DFT results

| Crystal | Space group | Functional | Remark | E_form [eV atom⁻¹] |
|---|---|---|---|---|
| Sc3BiSe2 | No. 71 | DFT (LDA) | doubtful: it includes the strain energy of another functional's geometry | -1.36 |
| C9H8BrNS | No. 2 | rVV10 | - | -0.02 |
| Tl5Sn3 | P4/mmm | DFT-HSE06 | doubtful: it relaxed to a cell whose proportions differ from the given one's by over 8% | 0.08 |
| As2SbTe3 | No. 164 | BEEF-vdW | doubtful: it includes the strain energy of another functional's geometry | 0.03 |
| Ti2Mo2C3 | No. 166 | DFT-r2SCAN | - | -0.41 |
| Pd6AuCu | No. 123 | DFT-HSE06 | - | -0.10 |
| Ni2CuAl5 | P2 | SevenNet-l3i5 (machine-learned potential) | - | -0.33 |
| LaLuMn2Al6 | Fm-3m | MACE-MPA-0 (machine-learned potential) | - | -0.25 |
| Ti2Sb | No. 62 | PET-OMat-S (machine-learned potential) | - | -0.45 |
| Ga4Al2P3As3 | Pm | DFT-r2SCAN | - | -0.55 |
| In8N7Sb | No. 115 | PET-OMAD-S (machine-learned potential) | - | 0.14 |
| Ba2Sr2PbGeS8 | Pm | MS1 | doubtful: it includes the strain energy of another functional's geometry | -1.45 |